DFT results

| crystal | system | method | remark | result |
|---|---|---|---|---|
| fully dehydroxylated α-quartz SiO2(0001) face with surface siloxane bridges | Al atom (bonded to 3 Cl, and to O of the surface) of intact adsorbed AlCl3, θ = 0.70 nm⁻² | r2SCAN ΔSCF on r2SCAN+rVV10 geometries | not checked against measurements | Al 2p3/2 chemical shift referenced to the aluminum atom bonded to 3 Cl in the free AlCl3 molecule -1.81 eV; initial-state contribution to the Al 2p3/2 core-level shift relative to Al bonded to 3 Cl in gas-phase AlCl3 -1.01 eV; core-hole screening part of the Al 2p3/2 CLS relative to Al coordinated to 3 Cl in an isolated AlCl3 molecule -0.80 eV |
| bare Mo(110) | Al atom (in CH3Al; bonded to C, and to 4 Mo of the surface) of reacted AlMeCl2 (split into CH3Al (on Mo) and 2 × Cl (on Mo)), coverage 0.89 per nm² | r2SCAN ΔSCF on r2SCAN+rVV10 geometries | not checked against measurements; other products may be lower | core-level Al 2p3/2 binding-energy shift (relative to Al bonded to C and 2 Cl in gaseous AlMeCl2, after adding the adsorbate-free surface's work function) -4.98 eV; initial-state part of the Al 2p3/2 shift (relative to Al bonded to C and 2 Cl in gaseous AlMeCl2, after adding the adsorbate-free surface's work function) -1.36 eV; final-state (screening) part of the Al 2p3/2 shift (relative to Al bonded to C and 2 Cl in gaseous AlMeCl2, after adding the adsorbate-free surface's work function) -3.62 eV |
| clean α-Al2O3(0001) slab | surface Al atom (bonded to 3 O, and to F of the adsorbate; 0.3 Å above the adsorbate-free surface's top heavy atom; one of 3 alike) beside intact adsorbed TaF5, θ = 0.73 nm⁻² | PBEsol ΔSCF on r2SCAN+rVV10 geometries | its lab check passed, but had no case like this | Al 2p3/2 core-level shift with respect to the substrate line 0.66 eV |
| bare AlN (10-10) substrate | surface Al atom (bonded to 3 N, and to N of the adsorbate; 0.1 Å above the adsorbate-free surface's top heavy atom; one of 3 alike) beside reacted ZrCp(NMe2)3 (split into C9H17N2Zr (on Al and N) and C2H6N (on Al)), θ = 0.59 nm⁻² | HSE06 ΔSCF on r2SCAN+rVV10 geometries | its lab check passed, but had no case like this; other products may be lower | Al 2p3/2 core-level shift with respect to the substrate line 0.02 eV |